bare Ge(100), with buckled dimers (p(2×2)), surface Ge atom (bonded to 3 Ge, and to As of the adsorbate; 0.7 Å below the adsorbate-free surface's top heavy atom) beside intact adsorbed AsH3, coverage 0.78 per nm² by r2SCAN ΔSCF on r2SCAN+rVV10 geometries (remark: its lab check passed, but had no case like this; a 3p hole stands in for the 3d one; at best metastable, as a reacted form is lower) -> Ge 3d5/2 BE (vs. E<sub>vac</sub> of the adsorbate-free surface, one-point calibration to experiment) 34.15 eV, Ge 3d5/2 CLS relative to the substrate component 0.35 eV, Ge 3d5/2 initial-state shift vs. the substrate line 0.23 eV, final-state contribution to the Ge 3d5/2 core-level shift relative to the substrate peak 0.12 eV
gas-phase oxidative addition of HBr to Rh(CH<sub>2</sub>CHCH<sub>2</sub>)(CO)<sub>2</sub> to form RhH(CH<sub>2</sub>CHCH<sub>2</sub>)Br(CO)<sub>2</sub> by r2SCAN-D4//ωB97X-D3(BJ) (remark: the same calculation in ωB97M-V missed its lab check on activation energies) -> singlet TS enthalpy relative to isolated reactants (T = 298 K) 29.5 kJ mol⁻¹
interstitial O near the interface of amorphous Al2O3 on amorphous In3GaZn2O8, 0.3 Å into the amorphous Al2O3 from interface 1, bonded to 3 Al at charge 0, bonded to 3 Al + 1 In at charge -2, Fermi level at the VBM of amorphous In3GaZn2O8, against O2 molecules by HISS (remark: one site in one model; the defect moves or rebonds away from this site; not checked against measurements) -> E<sub>f</sub> (q = 0) 0.99 eV
aqueous oxidation of the Si-H bond of SiF3-H by peracetic acid with HF, 3 further explicit waters, etchant at 1 mol/L, its parts already together, multistep oxidation by LC-ωPBE-D3(BJ)/SMD//B3LYP-D4 (remark: this method missed its lab check; the change with temperature is unreliable) -> log10 k (Eyring, per bond, k in s⁻¹, 80 °C, 1 M preassociated etchant) -1.8
Al-As bond oxidation in an aqueous medium with H<sub>2</sub>O<sub>2</sub> as the oxidizing agent (AlAs represented by an Al(OH)<sub>2</sub>(H<sub>2</sub>O)-AsH<sub>2</sub> cluster), 3 further explicit waters, etchant at 1 mol/L, multistep oxidation by ωB97M-V/SMD//B3LYP-D4 (remark: this method missed its lab check; the metal has fewer neighbors than in many solids, so may react far more easily than its film; the metal may hold too few waters; ωB97M-V's barriers on metals are below measured ones) -> gas-phase electronic contribution to the activation free energy at 25 °C 108.4 kJ mol⁻¹, contribution of implicit solvation to the free energy of activation at 25 °C -49.3 kJ mol⁻¹, zero-point component ΔE<sub>ZPE</sub> of the Gibbs activation energy at 25 °C -4.4 kJ mol⁻¹, thermal enthalpy term ΔH‡_therm of the Gibbs energy of activation at 25 °C -0.2 kJ mol⁻¹, ΔG‡ − ΔH‡ at 25 °C (entropic term, −TΔS‡) 1.7 kJ mol⁻¹
gas-phase dissociative ionization e⁻ + Co(CO)2(NO)(NMe3) → Co(CO)2(NO)⁺ + NMe3 + 2 e⁻ by ωB97M-V//ωB97X-D3(BJ) (remark: not checked against measurements; spin-contaminated) -> thermodynamic energy threshold E<sub>thr</sub> at 0 K 8.36 eV
amorphous indium gallium zinc oxide with an atomic ratio of In:Ga:Zn = 2:1:1, O atom (neighbours Zn at 1.89 Å (which has 3 O), Zn at 1.99 Å (4 O), In at 2.16 Å (4 O), In at 2.28 Å (6 O); 2.69 Å from the defect) at an O vacancy (charge 0; the missing O was bonded to 2 In and 2 Zn; nearest metals Zn at 1.6 Å, In at 1.9 Å, In at 2.2 Å, Zn at 2.4 Å and In at 3.5 Å), 1 eV broadening, energy scale calibrated to ZnO's measured peak by r2SCAN with a full core hole (remark: such values missed their lab check; a learned potential made the glass) -> oxygen K-edge XAS onset (0.25 Mb cross-section threshold) 531.53 eV, normalized first moment of the O K-edge XAS spectrum over 528–548 eV 538.22 eV, position of the 1st of 2 absorption peaks at the O K edge 534.7 eV, position of the 2nd of 2 oxygen K-edge absorption peaks 538.8 eV
amorphous Al2O3 with 7.2 OH per nm², C atom (bonded to H, 2 C and Mg; one of 2 alike) of adsorbed MgCp2 (with a ligand detached from its metal), coverage 0.90 per nm² by r2SCAN+rVV10 (remark: one small patch, and a learned potential made the glass; the surface is metastable, as it has a lower form; partly dissociated, with a bond stretched by over 18%; a bond of the surface opens) -> bond length d(C-H) 1.08 angstrom, shortest C-C bond distance 1.41 angstrom, longest C–C bond 1.44 angstrom, bond length d(C-Mg) 2.47 angstrom, vertical distance above the highest heavy atom of the adsorbate-free surface 0.3 angstrom
β-Si3N4 (P63/m), Tc on Si's site, net spin 2 μB at charge +1 and 1 μB at charge 0 by HISS (remark: such barriers missed their lab check, and real ones can be far lower) -> classical hole-capture energy barrier from the crossing of the configuration-coordinate curves, initial charge 0 0.72 eV, Marcus barrier for hole capture in charge state 0 0.67 eV
zinc-blende SiGe (F-43m), Zn on Si's site, an ordered alloy, charge 0, spin 1, about C3v symmetry, nucleus: Si with 4 Ge at 2.40 to 2.41 Å, 2.4 Å from the atom with the most spin, mean of 6 alike by HSE06 (remark: probably depends on the cell's size; the isotropic part lacks core polarization) -> isotropic part of the ²⁹Si hyperfine tensor -0.64 MHz, b(²⁹Si) (A∥ = a + 2b) -2.17 MHz
TiAlN<sub>2</sub> (I4<sub>1</sub>/amd), Cl<sub>i</sub>, another low site, Cl takes a site of N and pushes that atom out, Cl next to 3 Al and 3 Ti and 5 N, host N displaced off the lattice sites, 0.10 Å from the nearest ideal N site by PBEsol on rescaled r2SCAN geometries (remark: not checked against measurements; the small cell strains the interstitial, raising its energy) -> site energy relative to the r2SCAN ground-state site (Cl with 3 Al, 3 Ti, 5 N neighbours, host N off lattice sites), no zero-point correction 0.01 eV
H<sub>3</sub>O⁺-mediated Ge–O bond hydrolysis in Ge(OGeH<sub>3</sub>)(OH)<sub>2</sub>–OGeH<sub>3</sub> (GeO<sub>2</sub> cluster model) in aqueous solution, 3 further explicit waters, etchant at 1 mol/L, associative path by r2SCAN-D4/SMD//B3LYP-D4 (remark: this method missed its lab check; probably too high, as the hydronium must stay beside the bond) -> relative Gibbs energy of the pre-reactive complex (25 °C, separated reactants as zero) 13.0 kJ mol⁻¹, Gibbs energy of activation for TS1 measured from the separated reactants (Ge-O formation and H transfer, 25 °C) 33.1 kJ mol⁻¹, Gibbs energy change from the separated reactants to the first intermediate (adduct) at 25 °C 30.7 kJ mol⁻¹, ΔG of the second intermediate vs. separated reactants (adduct, 25 °C) 39.1 kJ mol⁻¹, ΔG(separated reactants → Ge-O cleavage TS3) at 25 °C 41.6 kJ mol⁻¹, Gibbs free energy change from the separated reactants to the product complex at 25 °C 21.7 kJ mol⁻¹
the reaction Rh(acac)(CO)2* → Rh(CH3C(O)CHC(CH2)O)(CO)2* + H* on Rh(111) precovered with 3.8 CO per nm², 1.57 nm² cell, acac: acetylacetonate by optB88-vdW//rev-vdW-DF2 (remark: the same calculation in rev-vdW-DF2 missed its lab check on clean surfaces' barriers) -> energy barrier for the surface reaction from the adsorbed initial state 0.54 eV, transition-state energy relative to the gas-phase reactant -3.05 eV, coverage-induced shift of the transition-state energy from its clean-surface value, both relative to the gas phase -0.20 eV
amorphous indium gallium zinc oxide with an atomic ratio of In:Ga:Zn = 5:1:6, O atom (bonded to 3 In and 1 Zn at 1.95 to 2.44 Å), defect-free, quenched sample 7 by r2SCAN (remark: such values missed their lab check; a learned potential made the glass) -> C_Q(¹⁷O) 3.93 MHz, asymmetry η<sub>Q</sub> of the quadrupole coupling tensor 0.58
added Ni atom in a-Hf<sub>2</sub>Si<sub>2</sub>O<sub>5</sub>N<sub>2</sub>, charge 0, mean over cells by HSE06 on r2SCAN geometries (remark: not checked against measurements; a learned potential made the glass) -> effective migration barrier over 10 Å, measured from the lowest site 1.99 eV
H_i near the SiO<sub>2</sub>/Si-strained Si<sub>0.75</sub>Ge<sub>0.25</sub>(110) interface, 0.3 Å into the Si0.75Ge0.25 from interface 1, bonded to 2 Si at charge +1, bonded to 1 Si at charge -1 by HISS (remark: one site in one model; shallow levels aren't counted) -> stable charge state at the VBM of Si<sub>0.75</sub>Ge<sub>0.25</sub> 1 e, stable charge state at the CBM of Si<sub>0.75</sub>Ge<sub>0.25</sub> -1 e
reaction cyclo[C(CH2CH3)(Si)CHCHCHCH]* → (EtCp)* + Si* on Co/Si-terminated CoSi2(110) by r2SCAN+rVV10//rev-vdW-DF2 (remark: not checked against measurements) -> ΔE<sub>rxn</sub> (species adsorbed separately) -0.10 eV
Pd(111) surface carrying 7.6 adsorbed chlorine atoms per nm², with no termination before adsorption, 0.79 nm² cell by r2SCAN+rVV10 (remark: its electronic state is in doubt; r2SCAN+rVV10's magnetism here may be an artefact) -> number of broken back bonds per cell 0
rutile SnO<sub>2</sub>, Cr<sub>Sn</sub>, charge -1, spin 3/2, about D2h symmetry, nucleus: O with 1 Cr at 2.02 Å and 2 Sn at 2.04 Å, 2.02 Å from the atom with the most spin, mean of 2 alike by HSE06 -> ¹⁷O principal hyperfine coupling constant (smallest in magnitude) 2.29 MHz, ¹⁷O principal hyperfine coupling constant (middle by magnitude) 4.42 MHz, principal component of A(¹⁷O) with the largest absolute value 5.52 MHz, core spin-polarisation contribution to A<sub>iso</sub>(¹⁷O) -0.14 MHz
reaction Al(N(CH3)2)(EtCp)* → Al(N(CH3)2)* + (EtCp)* on Al-terminated Ni2Al3(10-11) by rev-vdW-DF2 (remark: this method puts whole depositions too far uphill) -> ΔE<sub>rxn</sub> (species adsorbed separately) -0.30 eV
α-cristobalite SiO<sub>2</sub>(101) with a single-silanol density of 4.9 nm⁻², band of the O-H stretch of weakly hydrogen-bonded OH bonded to Si (one mode per cell) at the reacting site after the step O-SiMe3* + AlMe2(OiPr) → O-AlMe(OiPr)* + SiMe4 (earlier: SiMe3(NMe2) binds at O-H and loses NMe2 as HNMe2), 1.6 nm² cell by r2SCAN+rVV10 (remark: the product may have lower forms) -> mean internuclear distance r of the bonds taking part in the stretch 0.971 angstrom, Cartesian IFC between the bonded atoms in the bond direction 46.0 eV/Å², H-bond length d(H···O) 2.25 angstrom
reaction Ni(tmeda)Cl2* → Ni(tmeda)Cl* + Cl* on Al/Ni-terminated NiAl(110) precovered with 21.9 Ni per nm², 1.64 nm² cell, tmeda: tetramethylethylenediamine by harmonic transition-state theory on optB88-vdW//rev-vdW-DF2 (remark: the same calculation in rev-vdW-DF2 missed its lab check on clean surfaces' barriers; the program warned about an electronic state; an adsorbed state may be short-lived; may be too fast, as any rise to the separated fragments isn't counted; further bonds break past the saddle) -> log10 of the forward rate constant in s⁻¹ at 200 °C 12.2, log10 of the forward rate constant in s⁻¹ at 300 °C 12.3, log10 of the forward rate constant in s⁻¹ at 400 °C 12.4
reaction Ru(acac)2* → Ru(acac)* + acac* on Al-terminated RuAl(100) precovered with 7.4 Al per nm², 1.61 nm² cell, acac: acetylacetonate by rev-vdW-DF2 -> transition-state Ru–C bond length for the bond being broken 2.99 angstrom, modulus of the imaginary harmonic frequency of the transition structure on a rigid slab 168 1/cm, net charge on the adsorbate at the saddle point (Bader partitioning) -6.04 e, zero-point energy correction to the forward activation energy -0.03 eV
gaseous Y(SiH3)3, name: tris(silyl)yttrium by binary-encounter-Bethe (BEB) theory on G0W0 levels//ωB97X-D3(BJ) (remark: not checked against measurements) -> Maxwellian electron-impact ionization rate coefficient at T<sub>e</sub> = 2 eV 1.3e-15 m³/s, Maxwellian electron-impact ionization rate coefficient at T<sub>e</sub> = 3 eV 8.4e-15 m³/s, Maxwellian electron-impact ionization rate coefficient at T<sub>e</sub> = 5 eV 4.5e-14 m³/s, Maxwellian electron-impact ionization rate coefficient at T<sub>e</sub> = 10 eV 1.9e-13 m³/s